Simulation summary

With the Wannier-Mott model (on r²SCAN's masses and permittivity), we obtain for chalcopyrite cadmium silicon arsenide (I-42d) (remark: by the Wannier-Mott model) a calculated exciton binding energy E_b accounted for in the optical band gap of 0.01 eV.